Q: What does HSE06 give for a Pd atom occupying a Hf lattice site in monoclinic HfO2 (charge +1, spin 1/2, about C1 symmetry, nucleus: Hf with 7 O at 2.03 to 2.33 Å, 2.33 Å from the atom with the most spin) (remark: hardly checked against measurements for such a metal; the isotropic part lacks core polarization)?
A: The ¹⁷⁷Hf A-tensor eigenvalue of smallest magnitude is -11.5 MHz, the hafnium-177 hyperfine interaction tensor eigenvalue with the middle absolute value is -12.2 MHz and the ¹⁷⁷Hf principal hyperfine coupling constant (largest in magnitude) is -13.7 MHz.